Crystal	Symmetry	System	Method	Result
Mg2ZnS3	Cmc21	-	r²SCAN+rVV10, Reuss's bound at 300 K	r2SCAN+rVV10 bulk modulus (Reuss average) at 300 K 65.2 GPa
Y5CdTe4	I4/m	-	r2SCAN	electron-phonon resistivity at 300 K 56.8 μΩ cm
MgZnTe2	P-4m2	temperature: 300, mass of: Zn, mass: 112.4	Boltzmann equation in r²SCAN+rVV10, with Zn's mass set to 112.4	directionally averaged κL at 300 K from the r2SCAN phonon BTE with one element's mass altered 8.09 W/mK; largest principal value of the r2SCAN BTE lattice thermal conductivity tensor at 300 K with the mass of one element artificially altered 8.64 W/mK; lattice thermal conductivity along the least conductive direction at 300 K (BTE, r2SCAN, one element's atomic mass modified) 7.00 W/mK; r2SCAN-BTE phonon thermal conductivity anisotropy factor (highest/lowest direction) at 300 K after changing the atomic mass of one element 1.23; isotopically pure average lattice thermal conductivity at 300 K (r2SCAN, BTE, one element's mass changed) 8.47 W/mK; mean relative phonon linewidth at 300 K (BTE, r2SCAN, one element's mass changed) 0.90 %
Bi2In2Se5	P-3m1	-	r²SCAN+rVV10	crystal density 7.09 g cm⁻³; cohesive energy per atom 3.14 eV atom⁻¹; electronic DOS g(EF) 0.16 per eV per atom
Na2CdPb	F-43m	-	r2SCAN	crystal density 6.10 g cm⁻³; E_hull (compound itself excluded from the hull) 5 meV per atom; cohesive energy per atom 1.75 eV atom⁻¹; electronic DOS g(EF) 0.10 per eV per atom
FeIr5Al6	Cmmm	-	r2SCAN	cell volume per atom 13.1 Å³ per atom
MnPtTeO6	P-31c	gap: HSE06, wavelength: 589, thickness: 200	an independent-particle absorption spectrum (r²SCAN+U, shifted to HSE06's gap)	computed absorption onset relative to the band gap 0.05 eV; index of refraction at 589 nm 2.34; Δn at 589 nm 0.241
MgZn2Se3	Cmc21	-	HSE06	computed direct band gap 2.82 eV; crystal density 4.48 g cm⁻³; E_hull (compound itself excluded from the hull) 9 meV per atom
PtGe2	Fm-3m	-	r2SCAN	crystal density 10.38 g cm⁻³; E_hull (compound itself excluded from the hull) 67 meV per atom; cohesive energy per atom 4.75 eV atom⁻¹; electronic DOS g(EF) 0.37 per eV per atom
ScW2	Fd-3m	spin-orbit: if heavy	the bands' velocities (r²SCAN, with PBEsol's spin-orbit correction)	plasma frequency ωp (r²SCAN, with any spin-orbit correction) 4.86 eV
zinc-blende aluminum antimonide	-	-	r2SCAN	lattice thermal conductivity along the most conductive direction at 300 K (BTE, r2SCAN) 60.94 W/mK
SrGe2O5	C2/c	-	r²SCAN, averaged at 300 K, over all directions	average effective mass of holes 8.09 m_0